Calculated properties

* orthorhombic Sr(PF6)Cl (Pnma, No. 62): r²SCAN density 3.29 g/cm³, energy above competing phases -37 meV/atom, cohesive energy 4.41 eV/atom
* LiBF4 (I41/amd): r²SCAN density 2.72 g/cm³, energy above competing phases 36 meV/atom, cohesive energy 5.02 eV/atom; vs measured: LiBF4 (orthorhombic): density = 1.967 g/cm³
* 2H-tungsten diselenide: r²SCAN density 8.69 g/cm³, energy above competing phases -613 meV/atom, cohesive energy 4.95 eV/atom; vs measured: density = 9.32 g/cm³, cohesive energy = 5.13 eV per atom (heats of formation)
* trigonal Sn2(BF4)Cl3 (P31m, No. 157): vdW-DF2 density 3.45 g/cm³
* CuZnSn3P5 (C2): r2SCAN+rVV10 density 4.75 g/cm³, energy above competing phases 5 meV/atom, cohesive energy 3.57 eV/atom
* tetragonal SrHg3Ge (P4/nmm, No. 129): r²SCAN density 9.85 g/cm³, cohesive energy 1.72 eV/atom, states at Fermi level 0.324 per eV per atom
* hexagonal Ca2La3Ge3 (P63/mcm, No. 193): PBEsol density 5.27 g/cm³, states at Fermi level 0.42 per eV per atom
* orthorhombic Hg2(HF2)F·2H2O (Cmmm, No. 65): r2SCAN+D4 density 4.72 g/cm³
* monoclinic KSb (P21/c, No. 14): r2SCAN+rVV10 density 3.56 g/cm³, energy above competing phases -42 meV/atom, cohesive energy 2.43 eV/atom; vs measured: density = 3.52 g/cm³ (X-ray)
* hexagonal rhenium(V) oxide (P6/mmm, No. 191): r²SCAN density 5.54 g/cm³, energy above competing phases 368 meV/atom, states at Fermi level 0.50 per eV per atom; vs measured: Re2O5 (tetragonal): density = 7 g/cm³
* orthorhombic silicon mononitride (Pbca, No. 61): r²SCAN density 2.96 g/cm³, energy above competing phases 155 meV/atom, cohesive energy 5.70 eV/atom; vs measured: SiN (phase not stated): density = 3.17 g/cm³ (silicocyanogen, (Si2N2)x)
* hexagonal TaWTe4 (P-6m2, No. 187): rev-vdW-DF2 density 9.24 g/cm³, energy above competing phases 40 meV/atom, states at Fermi level 0.69 per eV per atom
* hexagonal copper dialuminide (P-62m, No. 189): r²SCAN density 4.57 g/cm³, cohesive energy 3.80 eV/atom, states at Fermi level 0.32 per eV per atom; vs measured: CuAl2 (θ, I4/mcm): density = 4.36 g/cm³
* cubic Na3LaS3 (I4132, No. 214): r²SCAN density 2.55 g/cm³, cohesive energy 3.97 eV/atom
* AgGaGeSe4 (I-4): r2SCAN+rVV10 density 5.41 g/cm³, cohesive energy 3.45 eV/atom; vs measured: AgGaGeSe4 (tetragonal, I-42d): density = 5.389 g/cm³ (calculated from X-ray cell)
* B2 ZrPd (Pm-3m, No. 221): r²SCAN density 8.82 g/cm³, cohesive energy 5.46 eV/atom, states at Fermi level 1.088 per eV per atom